{"compound": "aqueous species Hg(C₂H₈N₂)(OH)⁺", "system": "T-shaped, singlet, ligand bound by 2 amine N; ligand, in any protonation state: ethylenediamine", "method": "B3LYP-D4/C-PCM with 12 explicit outer waters", "average Hg–N(amino) bond distance [Å]": 2.348, "average Hg–O(hydroxide) bond length [Å]": 2.059, "number of hydrogen bonds accepted from the solute by outer-shell water molecules": 4, "number of H-bonds accepted from outer-shell waters": 2}